* Y3Mg3CuGaAl (space group P-6): r2SCAN meta-GGA minimum magnesium–copper bond distance d_min 2.79 Å, minimum magnesium–gallium bond distance d_min 2.85 Å, minimum magnesium–aluminum bond distance d_min 2.87 Å, minimum yttrium–copper bond distance d_min 3.04 Å
* Zn2Au2La3Ge4 (space group Immm, orthorhombic): r2SCAN meta-GGA closest Ge–Ge contact distance 2.50 Å, minimum gold–germanium bond distance d_min 2.52 Å, minimum zinc–germanium bond distance d_min 2.57 Å, minimum lanthanum–gold bond distance d_min 3.27 Å, minimum lanthanum–germanium bond distance d_min 3.31 Å
* In4AgPd3Ba2 (space group P-4m2, tetragonal): r2SCAN meta-GGA minimum palladium–indium bond distance d_min 2.71 Å, minimum silver–indium bond distance d_min 2.77 Å, minimum barium–palladium bond distance d_min 3.53 Å
* Er2CuS2O14Te2 (space group P-1, triclinic): r²SCAN+U minimum sulfur–oxygen bond distance d_min 1.46 Å, minimum tellurium–oxygen bond distance d_min 1.88 Å, minimum copper–oxygen bond distance d_min 1.94 Å, minimum erbium–oxygen bond distance d_min 2.24 Å
* VMnRb2S4 (space group Fddd, orthorhombic): r²SCAN+rVV10 minimum vanadium–sulfur bond distance d_min 2.21 Å, minimum manganese–sulfur bond distance d_min 2.34 Å, minimum rubidium–sulfur bond distance d_min 3.38 Å
* C15H12ClNO5 (space group P-1, triclinic): r²SCAN+rVV10 minimum hydrogen–oxygen bond distance d_min 1.01 Å, minimum carbon–hydrogen bond distance d_min 1.08 Å, minimum carbon–oxygen bond distance d_min 1.22 Å, minimum oxygen–nitrogen bond distance d_min 1.22 Å, closest C–C contact distance 1.38 Å, minimum carbon–chlorine bond distance d_min 1.72 Å
* AcCoN3 (space group C2/m): r2SCAN meta-GGA closest N–N contact distance 1.18 Å, minimum cobalt–nitrogen bond distance d_min 1.66 Å, minimum actinium–nitrogen bond distance d_min 2.54 Å
* Mg4CuAu5 (space group P4/mmm): r2SCAN meta-GGA minimum copper–gold bond distance d_min 2.71 Å, minimum magnesium–gold bond distance d_min 2.79 Å
* C13H7F4N (space group Pc, monoclinic): r²SCAN+rVV10 minimum carbon–hydrogen bond distance d_min 1.08 Å, minimum carbon–nitrogen bond distance d_min 1.28 Å, minimum carbon–fluorine bond distance d_min 1.34 Å, closest C–C contact distance 1.37 Å
* LiMn3P3O12 (space group C2/c, monoclinic): r²SCAN+U minimum phosphorus–oxygen bond distance d_min 1.52 Å, minimum manganese–oxygen bond distance d_min 1.87 Å, minimum lithium–oxygen bond distance d_min 2.15 Å
* ScAgGa4 (space group Immm): r2SCAN meta-GGA closest Ga–Ga contact distance 2.53 Å, minimum scandium–gallium bond distance d_min 2.91 Å, minimum silver–gallium bond distance d_min 2.93 Å
* TlAg2MnBr6 (space group R3): r²SCAN+U+rVV10 minimum manganese–bromine bond distance d_min 2.70 Å, minimum silver–bromine bond distance d_min 2.75 Å, minimum thallium–bromine bond distance d_min 3.15 Å
* MnTeSe (space group F-43m, cubic): r2SCAN meta-GGA minimum manganese–selenium bond distance d_min 2.49 Å, minimum manganese–tellurium bond distance d_min 2.73 Å
* FeAuSn2 (space group P-3m1): r2SCAN meta-GGA minimum iron–gold bond distance d_min 2.64 Å, minimum iron–tin bond distance d_min 2.72 Å
* RhAc2Cl (space group R-3m, rhombohedral): r²SCAN+rVV10 minimum actinium–rhodium bond distance d_min 2.95 Å, minimum actinium–chlorine bond distance d_min 3.39 Å
* GaCu3Ni (space group Cmcm, orthorhombic): r2SCAN meta-GGA closest Cu–Cu contact distance 2.44 Å, minimum nickel–copper bond distance d_min 2.44 Å, minimum nickel–gallium bond distance d_min 2.46 Å
* TaTi3C2 (space group R-3m, rhombohedral): r2SCAN meta-GGA minimum titanium–carbon bond distance d_min 2.11 Å, minimum tantalum–carbon bond distance d_min 2.12 Å
* IrRh2Fe (space group I-4m2, tetragonal): r2SCAN meta-GGA minimum iron–iridium bond distance d_min 2.67 Å, minimum iron–rhodium bond distance d_min 2.67 Å, closest Rh–Rh contact distance 2.67 Å
* LaRuSn3 (space group Pm-3n): r2SCAN meta-GGA minimum ruthenium–tin bond distance d_min 2.70 Å, minimum lanthanum–tin bond distance d_min 3.42 Å
* Fe2HPO3F2 (space group Pnma, orthorhombic): r²SCAN+U minimum hydrogen–phosphorus bond distance d_min 1.39 Å, minimum phosphorus–oxygen bond distance d_min 1.53 Å, minimum iron–fluorine bond distance d_min 2.05 Å
* PtNiCaGe2 (space group I-4m2, tetragonal): r2SCAN meta-GGA minimum nickel–germanium bond distance d_min 2.44 Å, minimum platinum–germanium bond distance d_min 2.44 Å, minimum calcium–germanium bond distance d_min 3.21 Å
* NpPbNa2S4 (space group P2/m, monoclinic): r2SCAN meta-GGA minimum neptunium–sulfur bond distance d_min 2.66 Å, minimum sodium–sulfur bond distance d_min 2.87 Å, minimum lead–sulfur bond distance d_min 2.93 Å
* C40H28O2P2 (space group P-1, triclinic): r²SCAN+rVV10 minimum carbon–hydrogen bond distance d_min 1.08 Å, closest C–C contact distance 1.36 Å, minimum phosphorus–oxygen bond distance d_min 1.49 Å
* VMo4 (space group C2/m): r2SCAN meta-GGA closest Mo–Mo contact distance 2.65 Å, minimum vanadium–molybdenum bond distance d_min 2.67 Å